DFT results

Crystal	Symmetry	expt.	Method	Refractive index at long wavelengths	Electronic permittivity	Refractive index at 589 nm	Birefringence at long wavelengths	Birefringence at 589 nm	Abbe number
β-Al2TiO5	Cmcm	refractive index = 2.06 (at 589 nm, greatest principal value)	r²SCAN shifted to the HSE06 gap	1.91	3.66	1.95	0.102	0.110	34